Calculated properties

At the r2SCAN level, oxygen-site phosphorus (P_O) in pyrite-type PbO2 (1 in 16) shows a calculated gap between filled and empty levels of 0.000 eV. At the RS-DDH level, Cl substituting for S (site 7 of 9) in Hf3Zr2S9Se in P3m1 (1 in 27) (remark: doubtful) shows a calculated widest gap near the Fermi level of 0.667 eV, a net spin moment of the cell of 0.500 μB and a largest spin moment on one atom of 0.109 μB.